Simulation summary

Crystal, Symmetry, Theory, Volume [Å³/atom]
monoclinic WSe₄, C2/c, r2SCAN+rVV10, 22.2